{"formula": "Si channel with an a-Si₀.₉Lu₀.₁O₁.₉₅ dielectric", "xc": "DFT-r2SCAN", "remark": "a learned potential made the glass; this method failed its lab check", "density of the dielectric [g/cc]": 2.754, "insulator ε∞": 2.205}
{"formula": "amorphous Ca2Ga2O5 on Si", "xc": "DFT-r2SCAN", "remark": "a learned potential made the glass; this method failed its lab check", "density of the dielectric [g/cc]": 3.841, "insulator ε∞": 3.170}